At the DFT-PBE level, the (110) surface of AlSb [F-43m] (4.4 Å film) shows an ionization potential of 5.14 eV. Experimentally, the (110) surface of AlSb (F-43m) has an ionisation energy of 5.22 eV (single crystal, (110) face, 2e+17 carriers per cm³, 300 K, p-type, photoemission threshold). At the PET-OMat-S (machine-learned potential) level, a substitutional Ga impurity at the Pb site in B1 lead selenide (substituted fraction x = 1/16) shows a substitution energy of 0.80 eV. According to vdW-DF-C09, neutral antisite Li on the In sublattice in Li3InGa [R3m] (35-atom simulation cell, with respect to the elemental phases) (remark: doubtful: it includes the strain energy of another functional's geometry) has a formation energy of 0.57 eV. According to PBE+D3(BJ), a sheet of ReVS3Te [Pmn21] (2 layers) has a mean distance to the nearest neighbour of 2.405 Å, a height between the outermost atoms of 9.734 Å and a mean spacing of the layers of 6.304 Å.